{"formula": "V2Co2Au", "sg": "P4/mbm", "case": "(100) surface, 10.2 Å thick film", "xc": "PBEsol", "remark": "doubtful: the cells may be in different spin or electronic states, so their differences needn't come from the stated change", "surface energy γ [J/m²]": 2.69}
{"formula": "Hf5CoZn4", "sg": "P4/mmm", "case": "(110) surface, 4.6 Å thick film", "xc": "LDA", "remark": "doubtful: it includes the strain energy of another functional's geometry", "surface energy γ [J/m²]": 2.32}
{"formula": "BaCaPb", "sg": "P4/nmm", "case": "(101) surface, 13.3 Å thick film", "xc": "r2SCAN+rVV10", "surface energy γ [J/m²]": 0.94}
{"formula": "V3Mo2Rh", "sg": "P4/mmm", "case": "(101) surface, 8.6 Å film", "xc": "HSE06", "remark": "doubtful: it includes the strain energy of another functional's geometry", "surface energy γ [J/m²]": 3.01}
{"formula": "Ni3Ge", "sg": "Pmmn", "case": "(100) surface, 8.1 Å thick film", "xc": "r²SCAN", "surface energy γ [J/m²]": 1.72}
{"formula": "Mg2ZnS2Se", "sg": "Cmc2_1", "case": "(110) surface, 6.0 Å thick film", "xc": "PET-MAD-S 1.6 (machine-learned potential)", "surface energy γ [J/m²]": 0.53}
{"formula": "Y2ScAg", "sg": "P4/mmm", "case": "(110) surface, 7.4 Å film", "xc": "SevenNet-0 (machine-learned potential)", "surface energy γ [J/m²]": 0.67}
{"formula": "Rh4Zn3Sb", "sg": "I4/mmm", "case": "(100) surface, 10.8 Å film", "xc": "PBEsol", "surface energy γ [J/m²]": 1.65}
{"formula": "LaPtBN", "sg": "P4/nmm", "case": "(100) surface, 9.5 Å film", "xc": "LDA", "remark": "doubtful: it includes the strain energy of another functional's geometry", "surface energy γ [J/m²]": 1.94}
{"formula": "CrIr2Pd", "sg": "R-3m", "case": "(11-20) surface, 5.4 Å thick film", "xc": "PBEsol", "surface energy γ [J/m²]": 2.89}
{"formula": "V3Cu2", "sg": "I4/mmm", "case": "(001) surface, 20.6 Å thick film", "xc": "GAM", "remark": "doubtful: it includes the strain energy of another functional's geometry", "surface energy γ [J/m²]": 1.93}
{"formula": "BeZn4S5", "sg": "I-4m2", "case": "(100) surface, 5.6 Å thick film", "xc": "mBEEF", "remark": "doubtful: it includes the strain energy of another functional's geometry", "surface energy γ [J/m²]": 0.51}
{"formula": "BaIrP", "sg": "Cmce", "case": "(001) surface, 15.4 Å thick film", "xc": "PBEsol", "surface energy γ [J/m²]": 1.51}
{"formula": "MgCdZnTe3", "sg": "Cm", "case": "(010) surface, 6.7 Å film", "xc": "r²SCAN", "surface energy γ [J/m²]": 0.33}
{"formula": "Ni6SbTe2", "sg": "I4mm", "case": "(100) surface, 3.8 Å thick film", "xc": "HSE06", "remark": "doubtful: it includes the strain energy of another functional's geometry", "surface energy γ [J/m²]": 1.16}
{"formula": "LaYNiCu", "sg": "F-43m", "case": "(110) surface, 9.8 Å thick film", "xc": "PET-OMat-S (machine-learned potential)", "surface energy γ [J/m²]": 0.63}
{"formula": "IrPdGe2", "sg": "Pmn2_1", "case": "(100) surface, 7.3 Å thick film", "xc": "r²SCAN", "surface energy γ [J/m²]": 1.60}
{"formula": "Ti4CrGa3", "sg": "I4/mmm", "case": "(100) surface, 10.7 Å thick film", "xc": "AM05", "remark": "doubtful: it includes the strain energy of another functional's geometry", "surface energy γ [J/m²]": 2.00}
{"formula": "SrMg2Ag2Sn2", "sg": "R-3m", "case": "(10-10) surface, 4.1 Å thick film", "xc": "r²SCAN", "surface energy γ [J/m²]": 0.85}
{"formula": "LiLuTe2", "sg": "P-3m1", "case": "(11-20) surface, 8.4 Å thick film", "xc": "r2SCAN+D3(BJ)-ATM", "surface energy γ [J/m²]": 0.69}
{"formula": "LaV6Sn6", "sg": "P6/mmm", "case": "(10-11) surface, 12.7 Å film", "xc": "PBEsol", "surface energy γ [J/m²]": 1.52}
{"formula": "Mg2ZnN2", "sg": "C2/m", "case": "(100) surface, 4.6 Å thick film", "xc": "BEEF-vdW", "remark": "doubtful: it includes the strain energy of another functional's geometry", "surface energy γ [J/m²]": 1.40}
{"formula": "CoCuSn2", "sg": "P-6m2", "case": "(11-20) surface, 10.0 Å thick film", "xc": "PBEsol", "surface energy γ [J/m²]": 1.28}
{"formula": "RhAl6Ge2", "sg": "P-62m", "case": "(10-10) surface, 5.8 Å thick film", "xc": "PET-OMat-S (machine-learned potential)", "surface energy γ [J/m²]": 0.65}